DFT results

At the r2SCAN level, Ga5Al3Sb2As6 in Amm2 shows a highest Γ-point phonon frequency of the simulation cell of 368.5 1/cm and an energy of mixing ΔE_mix (reference states: Ga5Al3Sb8 and Ga5Al3As8, both in space group Amm2) of 17.74 meV/atom.
At the HSE06 level, Ca3SeO6 in No. 148 shows a highest Γ-point phonon frequency of the simulation cell of 760.6 1/cm.
According to LC-ωPBE, MgVO2 in C2/m (+1% uniaxial strain along [100]) has a highest Γ-point phonon frequency of the simulation cell of 581.6 1/cm, a largest local spin magnetic moment μ_spin of 2.388 μB, an E(ε) − E(0) of 0.796 meV/atom and a σ (uniaxial, tension positive) of 2.638 GPa.
According to PET-OMat-S (machine-learned potential), Ta2Nb2Fe in I4/mmm has a highest Γ-point phonon frequency of the simulation cell of 240.6 1/cm.